rev-vdW-DF2 predicts that SnMg2GeO4 (Cm) has a harmonic mean of the directional hole effective masses of 0.674 m_e. optB86b-vdW predicts that WAsBr (P-3m1) has an average volume per atom of 20.2 Å3/atom. PBE gives AuCoSe4 (P2_1/c) (-2% biaxial strain in the (001) plane) a unit cell dimension a of 6.377 angstrom, a cell length b of 5.894 angstrom, a unit cell dimension c of 6.154 angstrom, a crystallographic density Dx of 8.218 g/cm³, a mean NN distance of 2.431 angstrom and a shortest Au–X distance (X in the first shell) of 2.617 angstrom. PBEsol predicts that Ti3SrBa2O9 (Cmmm) (-1% biaxial strain in the (001) plane) (remark: doubtful) has a harmonic mean of the directional hole effective masses of 1.144 m_e. PBEsol predicts that Ti2HfPb3O9 (Pmm2) (remark: doubtful) has an effective mass of electrons of 1.12 m_e. HSE06@PBE predicts that GeSnO2 (P4mm) has a calculated band gap Eg of 1.40 eV. PBEsol predicts that VSi5C6 (P-4m2) (+2.25% uniaxial strain along [001]) has an average volume per atom of 10.7 Å3/atom. GW (G₀W₀@PBE) predicts that MoSSe (P-6m2) (at 2 GPa) has a calculated direct band gap of 1.457 eV.